Calculated properties

We ran PBEsol on Ni₃AuIn₂ (100) (space group I4mm, No. 107) (5.8 Å slab) and found that its work function is 4.61 eV.

When the (001) face of niobium (Nb) (space group Im3̄m, No. 229) (11.6 Å slab) is calculated with PBE, the work function is 3.56 eV. Measurements on it find a work function of 4.02 eV (bcc, single crystal, (001) face).